DFT results

Q: What does r2SCAN ΔSCF on r2SCAN+rVV10 geometries give for an O atom (bonded to C, and to Al of the surface) of intact adsorbed acetylacetone (enol) on Al2O3 (amorphous, bare surface) (at a coverage of 0.90/nm²) (remark: one small patch, and a learned potential made the glass; at best metastable, as a reacted form is lower)?
A: The O 1s binding energy (referenced to the vacuum level of the adsorbate-free surface, calibrated to one measured line) is 537.42 eV, the O 1s binding energy shift relative to the substrate peak is 0.55 eV, the O 1s initial-state shift vs. the substrate line is 0.20 eV and the O 1s final-state shift vs. the substrate line is 0.35 eV.

Q: What does HSE06 ΔSCF on r2SCAN+rVV10 geometries give for a surface O atom (bonded to 3 Hf; 3.9 Å below the adsorbate-free surface's top heavy atom) beside intact adsorbed Ta(NMe2)5 on amorphous HfO2 bearing 6.7 OH groups per square nanometer (at a coverage of 0.84/nm²) (remark: its lab check passed, but had no case like this; one small patch, and a learned potential made the glass; a bond of the surface opens)?
A: The O 1s binding energy (referenced to the vacuum level of the adsorbate-free surface, calibrated to one measured line) is 534.26 eV and the O 1s binding energy shift relative to the substrate peak is -0.09 eV.

Q: What does PBEsol ΔSCF on r2SCAN+rVV10 geometries give for a surface O atom (bonded to 3 Zr, and to Si of the adsorbate; 1.1 Å below the adsorbate-free surface's top heavy atom) beside intact adsorbed SiH2(NHtBu)2 on hydroxylated monoclinic ZrO2(-111), with 4.5 bridging OH per nm² (coverage 0.75 per nm²) (remark: its lab check passed, but had no case like this; a bond of the surface opens)?
A: The O 1s binding energy (referenced to the vacuum level of the adsorbate-free surface, calibrated to one measured line) is 535.40 eV and the O 1s binding energy shift relative to the substrate peak is 0.57 eV.

Q: What does r2SCAN ΔSCF on r2SCAN+rVV10 geometries give for a surface O atom (bonded to Si, and to N of the adsorbate; 1.1 Å below the adsorbate-free surface's top heavy atom) beside adsorbed atomic N on amorphous SiO2 bearing 4.1 OH groups per square nanometer (at a coverage of 0.69/nm²) (remark: its lab check passed, but had no case like this; one small patch, and a learned potential made the glass; the surface is metastable, as it has a lower form; a bond of the surface opens)?
A: The O 1s binding energy (referenced to the vacuum level of the adsorbate-free surface, calibrated to one measured line) is 539.26 eV, the O 1s binding energy shift relative to the substrate peak is 1.05 eV, the O 1s initial-state shift vs. the substrate line is 1.42 eV and the O 1s final-state shift vs. the substrate line is -0.37 eV.

Task: estimate the r2SCAN ΔSCF on r2SCAN+rVV10 geometries result for a surface O atom (bonded to 3 Zn, and to In of the adsorbate; 0.1 Å below the adsorbate-free surface's top heavy atom) beside the adsorbed product of the step O-H* + InEt3 → O-InEt2* + C2H6 on hydroxylated wurtzite ZnO(0001) (5.6 bridging OH/nm²) (at a coverage of 0.92/nm²) (remark: its lab check passed, but had no case like this; the slab has an unscreened polarization field; the slab's own field lowers the top's lines by roughly 0.2 eV against the substrate's; the product may have lower forms).
Answer: O 1s binding energy (referenced to the vacuum level of the adsorbate-free surface, calibrated to one measured line) 532.40 eV, O 1s binding energy shift relative to the substrate peak -0.88 eV and O 1s initial-state shift vs. the substrate line -0.74 eV

Task: estimate the HSE06 ΔSCF on r2SCAN+rVV10 geometries result for a surface O atom (bonded to 2 Ti, and to In of the adsorbate; level with the adsorbate-free surface's top heavy atom; one of 2 alike) beside the adsorbed product of the step InMe3 → InMe2* + Me* on pristine rutile TiO2(110) (at a coverage of 0.87/nm²) (remark: its lab check passed, but had no case like this; the product may have lower forms).
Answer: O 1s binding energy (referenced to the vacuum level of the adsorbate-free surface, calibrated to one measured line) 535.72 eV and O 1s binding energy shift relative to the substrate peak -0.42 eV

Q: What does PBEsol ΔSCF on r2SCAN+rVV10 geometries give for a surface O atom (bonded to 3 Cu, and to B of the adsorbate; 0.1 Å below the adsorbate-free surface's top heavy atom) beside reacted B2H6 (rearranged) on clean (111)-oriented Cu2O surface (at a coverage of 0.81/nm²) (remark: its lab check passed, but had no case like this; another termination may be more stable; the surface is metastable, as it has a lower form; includes a rearrangement of the slab; other products may be lower)?
A: The O 1s binding energy (referenced to the vacuum level of the adsorbate-free surface, calibrated to one measured line) is 537.11 eV and the O 1s binding energy shift relative to the substrate peak is 1.10 eV.

Task: estimate the r2SCAN ΔSCF on r2SCAN+rVV10 geometries result for an O atom (bonded to C and Ti) of intact adsorbed Ti(OMe)4 on clean Ir(111) surface (at a coverage of 0.98/nm²) (remark: its lab check passed, but had no case like this).
Answer: BE(O 1s) relative to the Fermi edge with single-line experimental calibration 530.85 eV

Task: estimate the HSE06 ΔSCF on r2SCAN+rVV10 geometries result for a surface O atom (bonded to H and 2 La, and to Hf of the adsorbate; 0.1 Å above the adsorbate-free surface's top heavy atom) beside intact adsorbed HfCl4 on hydroxyl-covered hexagonal La2O3(0001) bearing 10.0 OH groups per square nanometer (at a coverage of 0.83/nm²) (remark: its lab check passed, but had no case like this; one of several forms of this termination; the surface is metastable, as it has a lower form; a bond of the surface opens; a little less sure, as it converged slowly).
Answer: O 1s binding energy (referenced to the vacuum level of the adsorbate-free surface, calibrated to one measured line) 535.05 eV

Task: estimate the HSE06 ΔSCF on r2SCAN+rVV10 geometries result for a surface O atom (bonded to Ga and In, and to Zr of the adsorbate; 0.5 Å below the adsorbate-free surface's top heavy atom) beside the adsorbed product of the step O-H* + O-Zr(C5H5)(NMe2)2* → (O)2Zr(C5H5)(NMe2)* + HNMe2 (earlier: ZrCp(NMe2)3 binds at O-H and loses NMe2 as HNMe2) on amorphous InGaZnO4 with 6.9 OH per nm² (coverage 0.86 per nm²) (remark: its lab check passed, but had no case like this; one small patch, and a learned potential made the glass; the surface is metastable, as it has a lower form; the product may have lower forms).
Answer: O 1s binding energy (referenced to the vacuum level of the adsorbate-free surface, calibrated to one measured line) 535.24 eV and O 1s binding energy shift relative to the substrate peak 0.71 eV

Task: estimate the RPBE ΔSCF on r2SCAN+rVV10 geometries result for an O atom (bonded to P, and to Ru of the surface) of intact adsorbed BuPO3H2 on clean Ru(0001) surface (at a coverage of 0.63/nm²) (remark: its lab check passed, but had no case like this).
Answer: BE(O 1s) relative to the Fermi edge with single-line experimental calibration 531.35 eV

Task: estimate the PBEsol ΔSCF on r2SCAN+rVV10 geometries result for an O atom (bonded to C and Si; one of 3 alike) of intact adsorbed (3-aminopropyl)triethoxysilane on bare Cu(111) (coverage 0.67 per nm²) (remark: its lab check passed, but had no case like this; the hole is probably overscreened in this small cell).
Answer: BE(O 1s) relative to the Fermi edge with single-line experimental calibration 532.22 eV